Computed values

* SrCa5SnGeO2 (space group Amm2): r2SCAN (remark: doubtful: it includes the strain energy of another functional's geometry) excess enthalpy over a mechanical mixture of P4/mmm Sr6SnGeO2 and P4/mmm Ca6SnGeO2 10.38 meV atom⁻¹